First-principles data

| Crystal | Case | Method | Smallest B bond length, most stable domain-wall configuration [Å] | q<sub>Bader</sub>(B) at the most stable domain-wall site [e] | Shortest bond length of B in the energetically favoured domain [Å] | Bader charge on B in the energetically favoured domain [e] |
|---|---|---|---|---|---|---|
| B_Al at the 180° (21-30) domain wall in wurtzite AlN | array of kinks spaced 2.5 cells apart on an IDB*, wall moves as the kinks move, defect of charge 0, wall area 123 Å²/defect | r2SCAN+rVV10 | 1.64 | 2.20 | 1.66 | 2.18 |